DFT results

* Si0.5Ge0.5(100)-(2×1), with one H on each dimer atom, after replacing 4.9 H per nm² by F, reaction H(surface) + HF(g) → F(surface) + H2(g), 1.23 nm² cell: (RPA+rSE)@PBEsol//r2SCAN+rVV10 (remark: r2SCAN+rVV10 missed its lab check on metals; a rebuilt layer, which a real surface needn't reach; one random arrangement of the alloy) mean differential reaction energy over the range from zero to this coverage -0.94 eV
* AlN(0001) with θ(NH₂) = 0.75 and θ(NH₃) = 0.25 per top-layer Al atom, reaction N-H* + Hf(MeCp)2Me2 → N-Hf(MeCp)2Me* + CH4 (with that N pulled off the surface in the product's settled form, so that the unit has no bond to the surface; Hf(MeCp)2Me2 = dimethylbis(methylcyclopentadienyl)hafnium), 1.00 nm² cell: optB88-vdW//r2SCAN+rVV10 (remark: r2SCAN+rVV10 missed its lab check on barriers; the polar slab has an unscreened field; the saddle covers only part of the step) activation barrier relative to the adsorbed state 2.14 eV, TS energy relative to separated reactants 1.20 eV
* Si-doped antipolar orthorhombic Pbca Hf₀.₅Zr₀.₅O₂ with 6.25% of the cation sites occupied by Si, clamped to the polar phase's (111) plane at +3% biaxial strain, in its own lowest orientation, one quasi-random Hf15Zr15Si2O64 cell: r2SCAN+rVV10 effective coordination number of O 3.1, mean bond length around O 2.101 Å
* hydrogenated amorphous Si network (H₁₂Si₁₀₈) in which 10% of the atoms are H, reaction Si-Si + NH3 → Si-NH2 + H-Si of one molecule with one Si-Si bond, at one 2.37 Å bond picked as typical, with the attacked Si bonded to 4 Si, and the leaving Si to 4 Si at angles of 90°, 96° and 116° to the bond: r2SCAN+rVV10 (remark: not checked against measurements; a learned potential made the glass; other bonds change too; some cells of the glass have a lower form) energy of the unreacted molecule adjacent to the bond vs. the isolated molecule and guest-free glass 1.95 eV
* gaseous SiO(OH), name: hydroxooxosilicon: binary-encounter-Bethe (BEB) theory on Hartree-Fock orbitals with an ωB97M-V threshold (remark: not checked against measurements) total ionisation cross section σ_ion for 100 eV electrons 5.75 Å², total ionisation cross section σ_ion for 200 eV electrons 4.81 Å², total ionisation cross section σ_ion for 500 eV electrons 2.94 Å², total ionisation cross section σ_ion for 1000 eV electrons 1.81 Å²
* hydroxylated m-HfO₂(-111) with 2.3 terminal and 2.3 bridging OH groups per nm², band of the umbrella of CH3 bonded to Si (3 modes per cell) at the reacting site after the step O-H* + SiMe3Cl → O-SiMe3* + HCl, 1.3 nm² cell: PBEsol (remark: not checked against measurements; the product may have lower forms; rough, from few k-points) absolute IR intensity A per cell (E ∥ surface, both directions summed) 120 km/mol
* a regular O atom near the interface of amorphous Al2O3 on β-Ga2O3(-201), 3.1 Å into the amorphous Al2O3 from interface 1, total charge +1, reaction: O-H → H on another O, sought towards the channel's middle: r2SCAN + transition-state theory with a kT/h prefactor (remark: one path at one site in one model; not checked against measurements) log10(k_rev/s⁻¹) with zero-point energy correction at 125 °C 10.2, log10(k_rev/s⁻¹) with zero-point energy correction at 400 °C 11.6
* Mo(321) with adsorbed CCCHCCC: rev-vdW-DF2 nearest-neighbour C_ads–Mo_surf distance 2.00 Å, length of the longest C-C bond within the adsorbed species 1.44 Å, intra-adsorbate C–H bond length 1.10 Å
* fluorinated α-Al2O3(0001), with 15.3 bridging F per nm², recoil ejection of O from the surface, kick along the outward normal to the O atom, which has 4 O-Al bonds to the surface and lies 2.07 Å below the highest atom, 1.37 nm² cell at 0 K, one trajectory after a recoil of 23.24 eV: r2SCAN molecular dynamics out-of-plane kinetic energy of the oxygen atom at 3.28 fs 20.50 eV, out-of-plane kinetic energy of the oxygen atom at 6.98 fs 13.19 eV, out-of-plane kinetic energy of the oxygen atom at 11.73 fs 5.72 eV, out-of-plane kinetic energy of the oxygen atom at 19.69 fs 2.34 eV, out-of-plane kinetic energy of the oxygen atom at 29.88 fs 1.41 eV, out-of-plane kinetic energy of the oxygen atom at 43.42 fs 0.94 eV
* fully oxygen-covered TiN(111), with the O adatoms extending the N sublattice and a third of them carrying H, surface O atom (bonded to 3 Ti; accepting an H bond from N; 0.1 Å below the adsorbate-free surface's top heavy atom) beside reacted BuNH2 (turned into C4H12N (with H from the slab, with no bond to the surface)), coverage 1.08 per nm²: r2SCAN on r2SCAN+rVV10 geometries (remark: an idealized termination; other products may be lower; the hole is probably overscreened in this small cell) final-state partial charge on O from Bader analysis, including the charge of the core hole -0.83 e
* the reaction Co(Cp)* → Co(cyclo[CCHCHCHCH])* + H* on Si-terminated CoSi2(111): RPBE//rev-vdW-DF2 forward barrier Ea,fwd, referenced to the adsorbed reactant 2.02 eV
* In-Ga-Zn oxide (amorphous, 2:1:1 metal atomic ratio), Ga atom (bonded to 4 O; 3.80 Å from the defect) at an O vacancy holding two H (charge +2; as one H on metal and a hydroxyl; the missing O was bonded to 3 In and 1 Zn; nearest metals Zn at 1.8 Å, In at 2.1 Å, In at 2.4 Å, In at 2.4 Å and Ga at 3.8 Å): LAK on r2SCAN geometries (remark: such values missed their lab check; a learned potential made the glass) ⁷¹Ga quadrupole coupling constant (C_Q) 25.7 MHz